Simulation summary

Ta2Nb4O15 [Cm] by rSCAN (remark: doubtful) → mean electron mass 1.31 electron masses
chalcopyrite CdSiAs2 by DFT-LDA → mean electron mass 0.05 electron masses